PBEsol+DMFT run on TiFeCoSn [F-43m], neutral Sn on the Co site, cell size N_atoms = 32 finished: maximum long-time d-shell magnetic moment in the paramagnetic phase = 0.970 μ_B, largest instantaneous d-shell magnetic moment = 1.819 μ_B
HSE06 run on V2Sn(101) surface [I4/mmm], 12.1 Å thin film finished: WF = 3.43 eV
HSE06 run on NaAgPbSe2 [P2/c] finished: theoretical VBM–CBM gap = 1.53 eV
HSE06 run on HfSb2 [I4/mcm], (101) surface, 11.3 Å film finished: average DOS within approximately ±0.2 eV of the Fermi level = 0.275 states/eV per atom
PBEsol+U run on Ti6NO2 [P-31m] finished: average DOS within approximately ±0.2 eV of the Fermi level = 0.640 states/eV per atom
TASK run on US2O9 [P-1], N substitutional on O (site 2 of 9), N doping level: 2.78% finished: M_tot per cell = 0.990 μ_B, highest spin magnetic moment among all atomic sites = 0.566 μ_B
OFR2 run on MgPt2Ga [P63/mmc], neutral Mg-on-Ga antisite, 32-atom cell finished: average DOS within approximately ±0.4 eV of the Fermi level = 0.389 states/eV per atom
r2SCAN-L run on TiTaWMo [F-43m], neutral Mo-on-W antisite, 32-atom cell finished: average DOS within approximately ±0.4 eV of the Fermi level = 1.226 states/eV per atom